Simulation summary

[detailed balance with unit sticking on r²SCAN+rVV10//rev-vdW-DF2] AlH2(dmap) adsorbed on Ni(111), dmap: 1-dimethylamino-2-propoxide (remark: the same calculation in rev-vdW-DF2 missed its lab check on binding energies; some starts fell apart, so it may be short-lived): desorption rate constant at 200 °C, log10(k/s⁻¹) = -11.0, desorption rate constant at 300 °C, log10(k/s⁻¹) = -6.0, desorption rate constant at 400 °C, log10(k/s⁻¹) = -2.5
[detailed balance with unit sticking on r²SCAN+rVV10//rev-vdW-DF2] Ni(PF3)4* on Al-terminated NiAl(100) (remark: the same calculation in rev-vdW-DF2 missed its lab check on binding energies; some starts fell apart, so it may be short-lived): desorption rate constant at 200 °C, log10(k/s⁻¹) = 12.4, desorption rate constant at 300 °C, log10(k/s⁻¹) = 13.1, desorption rate constant at 400 °C, log10(k/s⁻¹) = 13.6
[detailed balance with unit sticking on optB88-vdW//rev-vdW-DF2] SiF3N(CH3)2 adsorbed on CoSi2(110) exposing both Co and Si atoms (remark: the same calculation in rev-vdW-DF2 missed its lab check on binding energies): desorption rate constant at 200 °C, log10(k/s⁻¹) = 11.3, desorption rate constant at 300 °C, log10(k/s⁻¹) = 12.4, desorption rate constant at 400 °C, log10(k/s⁻¹) = 13.1
[detailed balance with unit sticking on rev-vdW-DF2] Al(Me-amd)Cl2/Ni2Al3(10-11) (Al-terminated), Me-amd: N,N'-dimethylacetamidinate (remark: this method missed its lab check on binding energies): desorption rate constant at 200 °C, log10(k/s⁻¹) = -6.9, desorption rate constant at 300 °C, log10(k/s⁻¹) = -1.9, desorption rate constant at 400 °C, log10(k/s⁻¹) = 1.6